{"formula": "trigonal RaPbSeO6", "sg": "P312, No. 149", "xc": "DFT (r2SCAN)", "lowest Γ-point phonon frequency excluding acoustic modes (imaginary reported as negative) [cm-1]": 76.22, "average high-frequency dielectric constant": 3.816, "isotropically averaged refractive index n(λ → ∞)": 1.954}
{"formula": "trigonal Hf3S2Se3Te", "sg": "P3m1, No. 156", "xc": "r2SCAN-L", "D(E) averaged from about 0.2 eV below to about 0.2 eV above E_F [states/eV per atom]": 0.183}
{"formula": "orthorhombic Nb2WSi6", "sg": "C222, No. 21", "xc": "optB88-vdW", "heat of formation [eV/atom]": -0.27}
{"formula": "trigonal LaAg2InO4", "sg": "P-3m1, No. 164", "xc": "DFT (PBEsol)", "remark": "without LO-TO splitting", "highest phonon wavenumber at q = 0 (without LO–TO splitting) [cm-1]": 628}